Crystal  Symmetry  Theory  Result  measured
B2 MoTa  -  r2SCAN  density 13.83 g/cm³; cohesive energy 6.99 eV/atom; states at Fermi level 0.572 per eV per atom  -
tetragonal CdBiO2I  I4mm  r2SCAN+rVV10  density 7.83 g/cm³; energy above competing phases 28 meV/atom; cohesive energy 3.37 eV/atom  -
Cs2CdI2Cl2  I4/mmm  r2SCAN+rVV10  density 4.40 g/cm³; energy above competing phases -18 meV/atom; cohesive energy 2.90 eV/atom  -
rhombohedral Bi2Te3 (bismuth telluride)  R-3m  PBE  density 7.20 g/cm³; energy above competing phases -61 meV/atom; cohesive energy 2.70 eV/atom  density 7.862 g/cm³ (tellurobismuthite, Bi2Te2S type, 298 K, X-ray diffraction), cohesive energy 2.34 eV per atom (heats of formation)
tetragonal W6NdSi2  I4/mmm  r2SCAN  density 13.52 g/cm³; energy above competing phases 231 meV/atom; states at Fermi level 0.56 per eV per atom  -
CaPdAl  Pbcm  r2SCAN  density 4.61 g/cm³; energy above competing phases -6 meV/atom; cohesive energy 4.01 eV/atom; states at Fermi level 0.37 per eV per atom  -
rhombohedral As2Te2Se  R-3m  r2SCAN+D4  density 5.99 g/cm³; energy above competing phases 5 meV/atom  -
zinc blende magnesium selenide  -  r2SCAN+rVV10  density 3.29 g/cm³; energy above competing phases 24 meV/atom; cohesive energy 3.71 eV/atom  MgSe (phase not stated): cohesive energy 662 kJ/mol (heats of formation); MgSe (rock salt, Fm-3m): density 4.21 g/cm³
tetragonal Nb3Zr2Hf2H  I-4m2  r2SCAN  density 9.12 g/cm³; cohesive energy 5.75 eV/atom; states at Fermi level 1.351 per eV per atom  -
orthorhombic HgBiRbSe3  Cmcm  r2SCAN+rVV10  density 6.74 g/cm³; energy above competing phases 17 meV/atom; cohesive energy 2.72 eV/atom  -
tetragonal InTlAc2La4  P4/mmm  r2SCAN+rVV10  density 8.15 g/cm³; energy above competing phases 43 meV/atom; cohesive energy 4.01 eV/atom; states at Fermi level 1.17 per eV per atom  -
orthorhombic PtW  Pmma  r2SCAN  density 20.63 g/cm³; energy above competing phases 18 meV/atom; cohesive energy 7.07 eV/atom; states at Fermi level 0.60 per eV per atom  -